{"formula": "rhombohedral W₆Ag (101̄0) surface", "sg": "R3̄", "case": "6.9 Å thin film", "xc": "HISS", "WF [eV]": 4.80}
{"formula": "monoclinic MnAsSe (001) surface", "sg": "P2₁/c", "case": "8.0 Å thin film", "xc": "DFT-PBEsol", "WF [eV]": 4.87}
{"formula": "LaPt", "sg": "Fm-3m", "case": "(110) surface, 8.4 Å film", "xc": "r²SCAN+SOC", "WF [eV]": 3.28}
{"formula": "trigonal ScHf₃C₂S₂ (112̄0) surface", "sg": "P3m1", "case": "6.7 Å thin film", "xc": "DFT-r2SCAN", "WF [eV]": 3.42}
{"formula": "orthorhombic Ca₂PdCuAl₄ (010) surface", "sg": "Amm2", "case": "4.2 Å thin film", "xc": "DFT-PBEsol", "WF [eV]": 3.19}
{"formula": "monoclinic Ca₃Co₄Ga₂ (110) surface", "sg": "C2/m", "case": "7.6 Å thin film", "xc": "DFT-PBEsol", "WF [eV]": 3.34}
{"formula": "ordered Mg₂In₂.₅Ga₀.₅", "case": "(001)-cut slab, ca. 14 Å thick, in the ordered crystal's own setting, outermost In sites occupied by Hg", "xc": "DFT-HSE06", "WF [eV]": 3.88}
{"formula": "hexagonal La₂Cu₆P₃ (101̄0) surface", "sg": "P6̄2m", "case": "18.5 Å thin film", "xc": "DFT-r2SCAN", "WF [eV]": 2.74}
{"formula": "rhombohedral MnPt₂Al₄ (101̄1) surface", "sg": "R3̄m", "case": "10.8 Å thin film", "xc": "DFT-PBEsol", "WF [eV]": 4.36}
{"formula": "tetragonal Sn₄PSe₃ (100) surface", "sg": "I4/mmm", "case": "11.6 Å thin film", "xc": "HISS", "WF [eV]": 4.48}
{"formula": "ZrCoBC", "case": "(100) film, about 10 Å thick (on the ordered crystal's own axes), with Pt for the outermost Co", "xc": "DFT-r2SCAN", "WF [eV]": 4.55}
{"formula": "In2Ga2STe3", "sg": "R3m", "case": "(11-20) surface, 10.4 Å film", "xc": "AM05", "WF [eV]": 4.30}